DFT results

TASK gives V_O near the Al₂O₃/InP(001) interface (In-terminated InP) (0.7 Å into the amorphous Al2O3 from interface 2, the lower cation-terminated (001) face of InP against Al2O3, at a site bonded to 2 Al + 1 In) (remark: one site in one model; shallow levels aren't counted) a stable charge across the gap of InP of 0.00 e.